Computed values

Formula & Symmetry & System & Functional & Remark & Result \\
\hline
Ti5Ni7 & P-3m1 & - & PBEsol & - & calculated band-gap energy 0.00 eV \\
CaLaAgSi₃ & Fmmm & neutral lanthanum vacancy defect, 24 atoms per supercell, pure elements as reference & LDA & - & E_form 4.21 eV \\
Hf2MoPd & Fm-3m & neutral Pd vacancy, 32-atom cell, from the pure elements & r²SCAN & - & E_form 3.32 eV \\
Bi₃TaO₇ & C222₁ & neutral oxygen interstitial, 44 atoms per supercell, pure elements as reference & MACE-MPA-0 (machine-learned potential) & - & E_form 0.82 eV \\
wolframite-type magnesium molybdate & P2/c & molybdenum-site palladium, 1-in-4 replacement & HSE06 & - & a-axis lattice constant 4.653 angstrom; b 5.662 angstrom; c lattice constant 4.972 angstrom; average distance from the impurity site to the 4 nearest atoms 1.947 angstrom; relative change in volume per atom 0.582 % \\
Ag₂Au₂AsF (0 1 0) surface & Fdd2 & t_film = 7.1 Å & GAM & - & CBM depth below vacuum 5.00 eV \\
BaTiAsPO₈ & P3 & - & PBEsol & doubtful & electron band mass 3.63 m₀ \\
CoPd₂PtNi₈B₄ & Cm & - & PBEsol & - & ΔH_f -0.25 eV atom⁻¹ \\
BaMg2Ge2 & I4/mmm & Sn substituting for Mg, 1 in 10 & PET-OMat-S (machine-learned potential) & - & energy of substitution 0.70 eV \\
KNaCdSnS₄ & I4̄ & - & r²SCAN & - & V/N 26.8 Å³ per atom \\
Rb₂NaLiTe₂ & P4̄m2 & tellurium-site antimony, 1-in-8 replacement & PBEsol & - & total spin moment per cell 1 μB; maximum site-projected spin moment 0.254 μB \\
HfPd2In & P4/mmm & - & r²SCAN & - & ΔH_f -0.68 eV atom⁻¹ \\
Ca2AuGa & Fm-3m & - & HSE06 & doubtful: it includes the strain energy of another functional's geometry & ΔH_f -0.53 eV atom⁻¹ \\
MgPb₄S₂Se₃ & Cm & lead-site antimony (site 4 of 4), 1-in-12 replacement & HSE06 & - & energy of substitution 1.68 eV \\
W₃MoS₂Se₄Te₂ & P3m1 & selenium-site bromine (site 3 of 4), 1-in-12 replacement & r2SCAN+D3(BJ) & - & energy of substitution 1.42 eV \\
Y₃IrRhPtZn₃ & P3 & - & r2SCAN+SOC & - & density of electronic states g(E) within roughly 0.4 eV on either side of the Fermi level 0.530 states/eV per atom \\
MgScRhZn & F-43m & - & r2SCAN+SOC & - & density of electronic states g(E) within roughly 0.4 eV on either side of the Fermi level 0.574 states/eV per atom \\
Mg₃RhAg₂ & P3̄m1 & - & r²SCAN & - & density of electronic states g(E) within roughly 0.4 eV on either side of the Fermi level 0.307 states/eV per atom \\
V₃CrMn (0 0 1) surface & Cmcm & t_film = 6.1 Å & HSE06 & doubtful: it includes the strain energy of another functional's geometry & surface energy per unit area 3.48 J/m2 \\
Fe₃As & P6₃/mmc & - & MACE-MPA-0 (machine-learned potential) & - & bulk modulus B_0 118 GPa \\
Mg₂Ir₃Sb & P3̄m1 & - & r²SCAN & - & ΔH_f -0.35 eV atom⁻¹ \\
Sc2Rh5B2Si & P4/mbm & Ga substituting for B, 1 in 8 & HSE06 & - & density of electronic states g(E) within roughly 0.4 eV on either side of the Fermi level 0.180 states/eV per atom \\
V₄CrIr₅ & P4/mmm & - & PET-OMat-S (machine-learned potential) & - & V/N 13.8 Å³ per atom \\
IrRhZnAl & F-43m & Pt substituting for Rh, 1 in 8 & r²SCAN & - & a-axis lattice constant 5.981 angstrom; average distance from the impurity site to the 8 nearest atoms 2.620 angstrom; relative change in volume per atom 0.329 % \\
BaSrAl₄O₈ & Imm2 & neutral hydrogen in an interstitial position, supercell size: 28 atoms & PBEsol+D3 & - & total spin moment per cell 0.958 μB; maximum site-projected spin moment 0.417 μB \\
SnSiTe3 & P-31m & sheet, 1 layer & HSE06 & - & ionization energy 5.12 eV \\
TaPt14Cu & P4/mmm & - & PET-OMat-S (machine-learned potential) & - & C44 94.25 GPa; Hill-averaged Poisson ratio 0.368 \\
ZrPt₂S₂Se₄ & Cm & sheet, 1-layer slab & HSE06+D3 & doubtful & ionization energy 6.09 eV \\
indium gallium zinc oxide & R3m & indium-site lead, 1-in-4 replacement & PBEsol & - & energy of substitution 2.28 eV \\
Rb₂LiCrI₆ (101̄0) surface & P3̄m1 & t_film = 13.6 Å & PBEsol & - & surface energy per unit area 0.07 J/m2 \\
Nb3WSe8 & Cm & sheet, 1 layer & vdW-DF2 & doubtful: it includes the strain energy of another functional's geometry & ΔH_f -0.53 eV atom⁻¹ \\
ZrSnSe₄ & Pmn2₁ & - & rVV10 & - & density of electronic states g(E) within roughly 0.4 eV on either side of the Fermi level 0.366 states/eV per atom \\